1. β-Si3N4(0001) with surface densities of 6.0 NH2/nm² and 6.0 NH/nm², etch step (*N)SiF3 + HF(g) → *NH + SiF4(g) (HF breaking the last Si-N back bond, with a neighbouring group of the surface as the proton's relay; once the site has reacted with 2 HF; the site also has a dative bond to *NH2), in-plane supercell area: 1.50 nm2: r2SCAN+rVV10 length of the new N-H bond in the product (shorter of two) 1.01 Å, length of the new N-H bond in the product (longer of two) 1.01 Å
2. (100)-oriented ZrN with a clean surface, etch step *NH + HBr(g) → Br (on 1 Zr) + *NH-H (HBr splitting its H-Br bond; once the site has reacted with 1 HBr), in-plane supercell area: 1.36 nm2: r2SCAN+rVV10 new nitrogen–hydrogen bond length in the product 1.02 Å
3. OH-terminated α-cristobalite SiO2(101) (4.9 single silanols/nm²), etch step (*NH)3SiF + H(g) → (*NH)2SiF• + *NH2 (H• breaking the Si-N back bond, from the N side; NH in place of three of the site's O neighbours), in-plane supercell area: 1.63 nm2: r2SCAN+rVV10 new nitrogen–hydrogen bond length in the product 1.01 Å
4. OH-terminated amorphous TiO2 (4.1 OH nm⁻²), reaction Ru(EtCp)(NC4H4) → RuC11H13N(H)* (in which the surface's O-H bond parts, with what it took from the surface in brackets; Ru(EtCp)(NC4H4) = (ethylcyclopentadienyl)(pyrrolyl)ruthenium), 1.46 nm² periodic slab model: r2SCAN+rVV10 (remark: one patch of a glass that a learned potential made) interatomic distance across the newly formed N–H bond in the relaxed product 1.07 Å
5. TiN(111) covered by a complete O layer continuing the N sublattice, with H on one third of the O atoms, reaction SiMe2(NMe2)2 → SiC6H18N2(H)* (in which the surface's O-H bond parts, with what it took from the surface in brackets; SiMe2(NMe2)2 = bis(dimethylamino)dimethylsilane), 0.93 nm² periodic slab model: r2SCAN+rVV10 interatomic distance across the newly formed N–H bond in the relaxed product 1.10 Å
6. amorphous WO3 with 4.1 OH per nm² (a model of tungsten's native oxide), reaction aniline → C6H7N(H)* (in which the surface's O-H bond parts, with what it took from the surface in brackets), 1.46 nm² cell: r2SCAN+rVV10 (remark: one patch of a glass that a learned potential made) interatomic distance across the newly formed N–H bond in the relaxed product 1.06 Å